(100) tetragonal indium bismuthide surface [P4/nmm, #129], d_slab = 9.9 Å; PBE; work function: 3.95 eV
(100) orthorhombic cobalt nickel boride CoNiB2 surface [Pmn21, #31], d_slab = 8.9 Å; PBEsol; work function: 5.35 eV
(0001) D024 Pd3Hf surface, d_slab = 11.6 Å; r2SCAN; work function: 4.93 eV
(11-20) trigonal tantalum molybdenum nitride TaMoN2 surface [P3m1, #156], d_slab = 6.1 Å; PBE; work function: 3.58 eV